Compound	System	Functional	Remark	Result
the gas-phase ligand exchange Ti(C2H5)F3 + Zn(C2H5)2 → Ti(C2H5)2F2 + Zn(C2H5)F	-	PW6B95-D3(BJ)//ωB97X-D3(BJ)	not checked against measurements	ΔrH(298 K) 86.7 kJ/mol
gas-phase reaction Hf(CH3O)(MeCp)2(CH3) + cyclo[OSiH2OSiH2OSiH2] → Hf(OSiH2OSiH2OSiH2(cyclo[C(CH3)CHCHCHCH]))(CH3O)(MeCp)(CH3)	second reactant: a molecular model of a siloxane ring of three Si; surface modeled: silica	r2SCAN-D4//ωB97X-D3(BJ)	not checked against measurements	ΔrH(298 K) 34.9 kJ/mol
the gas-phase insertion TaI5 + SiHCl → Ta(SiHClI)I4	-	r2SCAN-D4//ωB97X-D3(BJ)	the same calculation in ωB97M-V missed its lab check on transition metals' reaction enthalpies; the bond is only partly broken in the product	ΔrH(298 K) -193.3 kJ/mol
gas-phase reaction cyclo[CH2CH2CHCHCHCHCHCH] → cyclo[CCCH2CH2CHCHCHCH] + H2	-	ωB97M(2)//PBE0-D3(BJ)	not checked against measurements	ΔrH(298 K) 134.7 kJ/mol
bimolecular gas-phase insertion step SiHCl + SiCl₄ → SiHCl₂SiCl₃	-	r2SCAN-D4//ωB97X-D3(BJ)	-	ΔrH(298 K) -208.4 kJ/mol
gas-phase ligand exchange between Co(CH₂CHCH₂)(CO)₃ and BCl₃ to form CoCl(CO)₃ and BCl₂CH₂CHCH₂	-	ωB97M-V//ωB97X-D3(BJ)	not checked against measurements	ΔrH(298 K) -24.2 kJ/mol; reaction Gibbs energy ΔrG at 100 °C and 1 bar -49.3 kJ/mol; reaction Gibbs energy ΔrG at 200 °C and 1 bar -55.1 kJ/mol; reaction Gibbs energy ΔrG at 300 °C and 1 bar -60.8 kJ/mol; reaction Gibbs energy ΔrG at 400 °C and 1 bar -66.4 kJ/mol
reaction of Al(C₂H₅)(OH)₂ with H₂O to form Al(OH)₃ and C₂H₆ in the gas phase	-	PBE0-D3(BJ)//ωB97X-D3(BJ)	-	ΔrH(298 K) -133.5 kJ/mol
gas-phase abstraction SiH(N(CH3)2)3 + Cl → SiH(N(CH2)(CH3))(N(CH3)2)2 + HCl	-	ωB97M-V//ωB97X-D3(BJ)	-	ΔrH(298 K) -52.7 kJ/mol; reaction Gibbs energy ΔrG at 100 °C and 1 bar -65.7 kJ/mol; reaction Gibbs energy ΔrG at 200 °C and 1 bar -69.6 kJ/mol; reaction Gibbs energy ΔrG at 300 °C and 1 bar -73.5 kJ/mol; reaction Gibbs energy ΔrG at 400 °C and 1 bar -77.5 kJ/mol
the gas-phase insertion VOCl3 + SiCl2 → VO(SiCl3)Cl2	-	PBE0-D3(BJ)//ωB97X-D3(BJ)	the same calculation in ωB97M-V missed its lab check on transition metals' reaction enthalpies; a species has a lower, rearranged form	ΔrH(298 K) -136.6 kJ/mol
oxidative addition MoI₄(g) + H₂(g) → MoH₂I₄(g)	-	ωB97M-V//ωB97X-D3(BJ)	this method missed its lab check on transition metals' reaction enthalpies	ΔrH(298 K) 118.9 kJ/mol; reaction Gibbs energy ΔrG at 100 °C and 1 bar 160.4 kJ/mol; reaction Gibbs energy ΔrG at 200 °C and 1 bar 171.6 kJ/mol; reaction Gibbs energy ΔrG at 300 °C and 1 bar 182.8 kJ/mol; reaction Gibbs energy ΔrG at 400 °C and 1 bar 194.0 kJ/mol
gas-phase ligand exchange between RuH₂Cl₂ and SiH₄ to form RuH₃Cl and SiH₃Cl	-	PBE0-D3(BJ)//ωB97X-D3(BJ)	not checked against measurements; a species has a lower, rearranged form; a species is a high-lying singlet, not what would really form	ΔrH(298 K) 39.7 kJ/mol
oxidative addition RhCl(CO)(g) + PH₃(g) → RhH(PH₂)Cl(CO)(g)	-	ωB97M-V//ωB97X-D3(BJ)	this method missed its lab check on transition metals' reaction enthalpies	ΔrH(298 K) -121.9 kJ/mol; reaction Gibbs energy ΔrG at 100 °C and 1 bar -68.9 kJ/mol; reaction Gibbs energy ΔrG at 200 °C and 1 bar -55.0 kJ/mol; reaction Gibbs energy ΔrG at 300 °C and 1 bar -41.3 kJ/mol; reaction Gibbs energy ΔrG at 400 °C and 1 bar -27.8 kJ/mol
gas-phase ligand exchange Rh(Me-amd)(CO)2 + AlCl3 → RhCl(CO)2 + Al(Me-amd)Cl2	Me-amd: N,N'-dimethylacetamidinate	r2SCAN-D4//ωB97X-D3(BJ)	not checked against measurements	ΔrH(298 K) -17.2 kJ/mol
gas-phase ligand exchange SiH₂I₂ + Si(CH₃)₃(N(CH₃)₂) → SiH₂IN(CH₃)₂ + SiI(CH₃)₃	-	PBE0-D3(BJ)//ωB97X-D3(BJ)	not checked against measurements	ΔrH(298 K) -36.3 kJ/mol
the gas-phase ligand exchange SiCl3CH2CH3 + Zn(C2H5)2 → SiCl2(CH2CH3)2 + Zn(C2H5)Cl	-	PBE0-D3(BJ)//ωB97X-D3(BJ)	not checked against measurements	ΔrH(298 K) -86.7 kJ/mol
reaction of Pt(CH₃)₂(CO)₂ with CH₃CH₂OH to form Pt(CH₃CH₂O)(CH₃)(CO)₂ and CH₄ in the gas phase	-	PBE0-D3(BJ)//ωB97X-D3(BJ)	the same calculation in ωB97M-V missed its lab check on transition metals' reaction enthalpies	ΔrH(298 K) -13.0 kJ/mol
the gas-phase oxidative addition Rh(EtCp) + CH4 → RhH(EtCp)(CH3)	-	r2SCAN-D4//ωB97X-D3(BJ)	the same calculation in ωB97M-V missed its lab check on transition metals' reaction enthalpies	ΔrH(298 K) -100.8 kJ/mol
reaction of GeH₃I with HI to form GeH₂I₂ and H₂ in the gas phase	-	CCSD(T)//ωB97X-D3(BJ)	-	ΔrH(298 K) -62.9 kJ/mol
the gas-phase ligand exchange Cu(iPr-amd) + BCl3 → CuCl + BCl2N(C(CH3)(NCH(CH3)2))(CH(CH3)2)	iPr-amd: N,N'-diisopropylacetamidinate	r2SCAN-D4//ωB97X-D3(BJ)	not checked against measurements	ΔrH(298 K) -111.3 kJ/mol
reaction of MoI₄ with HCOOH to form Mo(HCOO)I₃ and HI in the gas phase	-	PBE0-D3(BJ)//ωB97X-D3(BJ)	the same calculation in ωB97M-V missed its lab check on transition metals' reaction enthalpies	ΔrH(298 K) 40.8 kJ/mol
the gas-phase abstraction Ni(dmap)2 + CH3 → Ni(CH3N(CH3)CH2CH(CH2)O)(dmap) + CH4	dmap: 1-dimethylamino-2-propoxide	PW6B95-D3(BJ)//ωB97X-D3(BJ)	the same calculation in ωB97M-V missed its lab check on transition metals' reaction enthalpies	ΔrH(298 K) -14.7 kJ/mol
gas-phase oxidative addition Ir(hfac)(CO)₂ + CH₃CH₂I → Ir(C₂H₅)(hfac)I(CO)₂	hfac: hexafluoroacetylacetonate	PW6B95-D3(BJ)//ωB97X-D3(BJ)	the same calculation in ωB97M-V missed its lab check on transition metals' reaction enthalpies; the path may end in a higher isomer of the product	ΔrH(298 K) -52.8 kJ/mol
gas-phase ligand exchange between SiHCl₃ and SiF₄ to form SiHCl₂F and SiClF₃	-	r2SCAN-D4//ωB97X-D3(BJ)	not checked against measurements	ΔrH(298 K) 4.0 kJ/mol
reaction of TaH₂(CH₃)Cl₂ with H₂ to form TaH₃Cl₂ and CH₄ in the gas phase	-	ωB97M-V//ωB97X-D3(BJ)	this method missed its lab check on transition metals' reaction enthalpies	ΔrH(298 K) -21.5 kJ/mol; reaction Gibbs energy ΔrG at 100 °C and 1 bar -28.8 kJ/mol; reaction Gibbs energy ΔrG at 200 °C and 1 bar -30.7 kJ/mol; reaction Gibbs energy ΔrG at 300 °C and 1 bar -32.4 kJ/mol; reaction Gibbs energy ΔrG at 400 °C and 1 bar -33.8 kJ/mol
gas-phase addition Mo((CH3)3CN)2Cl2 + Si2H6 → Mo(SiH3NC(CH3)3)((CH3)3CN)(SiH3)Cl2	-	ωB97M-V//ωB97X-D3(BJ)	not checked against measurements	ΔrH(298 K) -68.2 kJ/mol; reaction Gibbs energy ΔrG at 100 °C and 1 bar 1.1 kJ/mol; reaction Gibbs energy ΔrG at 200 °C and 1 bar 19.7 kJ/mol; reaction Gibbs energy ΔrG at 300 °C and 1 bar 38.1 kJ/mol; reaction Gibbs energy ΔrG at 400 °C and 1 bar 56.3 kJ/mol